Computed values

With HSE06-D3//r2SCAN+rVV10, we obtain for Zr(NEtMe)4 adsorbed on Ge(100)-(2×1), with one OH and one H on each dimer, and every OH on the same side of the row (0.39 intact molecules per nm²) (remark: not checked against measurements; at best metastable, as a reacted form is lower in r2SCAN+rVV10) an adsorption energy, negative when adsorption is favourable of -1.31 eV.
Calculations on a free-standing (-111) film of 6 cation layers cut from monoclinic (P21/c) Hf0.5Zr0.5O2 (Hf and Zr in alternate planes, with 2 H2O taken up on each face, doped with 1 Ge for Hf per 44 Å² cell, dopants in the outermost cation layer at the face with the higher vacuum level before doping) with r2SCAN+rVV10 (remark: not checked against measurements; includes a lasting rearrangement of the host; sensitive to the arrangement of H) yield an average change in bond vectors upon doping, cation layer 1 counted from the side whose vacuum level is higher before doping of 0.44 Å, an average change in bond vectors upon doping, cation layer 2 counted from the side whose vacuum level is higher before doping of 0.10 Å, an average change in bond vectors upon doping, cation layer 3 counted from the side whose vacuum level is higher before doping of 0.05 Å, an average change in bond vectors upon doping, cation layer 4 counted from the side whose vacuum level is higher before doping of 0.03 Å, an average change in bond vectors upon doping, cation layer 5 counted from the side whose vacuum level is higher before doping of 0.01 Å and an average change in bond vectors upon doping, cation layer 6 counted from the side whose vacuum level is higher before doping of 0.01 Å.